crystal; space group; functional; formation energy [eV per atom]
tetragonal intermetallic MnRu5Al4; P4/mmm; DFT-PBEsol; -0.51